At the LAK with a full core hole on r2SCAN geometries level, an O atom (neighbours In at 2.05 Å (which has 5 O), In at 2.10 Å (5 O), In at 2.15 Å (5 O)) in non-crystalline InGaZnO4 (sample 4, generated by quenching, no defect introduced, smeared by 1 eV, energy axis anchored to the peak position measured for ZnO) (remark: not checked against measurements; a learned potential made the glass) shows an O K-edge absorption intensity at the top of peak 1 of 5 (as a cross section) of 1.05 Mb, an absolute height of the 2nd of 5 peaks in the oxygen K-edge absorption spectrum of 0.71 Mb, an O K-edge XAS peak height (absolute cross section, 3rd of 5 peaks) of 0.62 Mb, a maximum cross-section of the 4th of 5 peaks in the O K-edge absorption spectrum of 0.55 Mb and a maximum cross-section of the 5th of 5 peaks in the O K-edge absorption spectrum of 0.43 Mb.